{"compound": "CoHfInTi(110) surface", "space_group": "P4mm, #99", "system": "thickness t = 8.4 Å", "method": "vdW-DF2", "density of states within about 0.2 eV of the Fermi level [states/eV per atom]": 0.986, "largest spin moment on one atom [μB]": 0.000}
{"compound": "HfS2SeTaTe", "system": "2D slab", "method": "GGA-PBEsol", "density of states within about 0.4 eV of the Fermi level [states/eV per atom]": 0.389, "energy of mixing from HfTaS2Se2 and HfTaS2Te2 as such sheets [meV/atom]": 3.477}
{"compound": "AsN2PV4", "space_group": "P-6m2, #187", "method": "PET-OMat-S (machine-learned potential)", "remark": "without LO-TO splitting", "highest zone-center phonon frequency [cm-1]": 559}
{"compound": "ordered Ba0.75Sr0.25Ir", "space_group": "Pm, #6", "method": "optB88-vdW", "remark": "doubtful: it includes the strain energy of another functional's geometry", "energy of mixing from BaIr and SrIr in the Pnma structure [meV/atom]": 4.232}
{"compound": "ZrSe2", "space_group": "C2/m", "method": "optB88-vdW", "density of states within about 0.4 eV of the Fermi level [states/eV per atom]": 0.259}
{"compound": "Fe4GaTi5(101) surface", "space_group": "P4/mmm, #123", "system": "thickness t = 11.5 Å", "method": "GGA-PBEsol", "surface energy [J/m2]": 2.78}
{"compound": "OsTe2(010) surface", "space_group": "Pnnm, #58", "system": "thickness t = 12.8 Å", "method": "DFT-LDA", "work function [eV]": 4.94}
{"compound": "Ta5Ru6Pt", "space_group": "Immm", "system": "(010) surface, 10.2 Å film", "method": "r²SCAN", "surface energy [J/m2]": 2.59}
{"compound": "ThSi2", "space_group": "P6/mmm", "system": "(10-11) surface, 10.7 Å film", "method": "HSE", "remark": "doubtful: it includes the strain energy of another functional's geometry", "surface energy [J/m2]": 0.95}
{"compound": "CuBiO2", "space_group": "C2/m", "system": "(010) surface, 9.0 Å film", "method": "r²SCAN", "calculated band gap [eV]": 0.94}
{"compound": "Mg2MnSe3(100) surface", "space_group": "Imm2, #44", "system": "thickness t = 6.3 Å", "method": "HSE", "remark": "not the ground state", "largest spin moment on one atom [μB]": 4.511}
{"compound": "AlGe2InSr(11-20) surface", "space_group": "P3m1, #156", "system": "thickness t = 8.7 Å", "method": "HSE12s", "calculated smallest direct gap [eV]": 0.379}